DFT results

Crystal & System & Theory & Spin density integrated over the atom's Voronoi cell [electrons] & Site-projected net spin of s character (PAW sphere) [electrons] & l = 1 component of the spin population in the atom's PAW sphere [electrons] \\
\hline
Si & interstitial Fe complexed with a Sn substitutional (Fe_i–Sn_Si), charge +1, spin 3/2, about C2v symmetry, nucleus: Si with 4 Si at 2.34 to 2.36 Å, 4.55 Å from the atom with the most spin, mean of 4 alike & HSE06 & 0.006 & 0.001 & 0.003 \\